r2SCAN+rVV10 gives CuZn(110) on Hf-ended SrHfO3(101) (orthorhombic perovskite structure) a vertical distance across the interface of 2.29 Å.

r2SCAN+rVV10 gives aluminum(001) in contact with rutile-type zinc fluoride (110) a vertical distance across the interface of 1.92 Å.

r2SCAN+rVV10 predicts that nickel(001) in contact with β-NaFeO2-type magnesium silicon nitride (100) has a vertical distance across the interface of 1.76 Å.

r2SCAN+rVV10 predicts that iridium(111) in contact with rhombohedral perovskite-type lanthanum aluminate (11−20) has a vertical distance across the interface of 2.03 Å.

r2SCAN+rVV10 predicts that Pt3Sn(111) in contact with alumina(100) (β-gallia type) has a vertical distance across the interface of 2.89 Å.

r2SCAN+rVV10 predicts that gold(111) in contact with hafnium oxide (111) (baddeleyite type) has a vertical distance across the interface of 2.11 Å.

r2SCAN+rVV10 gives palladium(001) in contact with rock salt-type sodium chloride (110) a vertical distance across the interface of 2.31 Å.

r2SCAN+rVV10 gives platinum(111) in contact with α-MoB-type molybdenum monoboride (110) a vertical distance across the interface of 1.55 Å.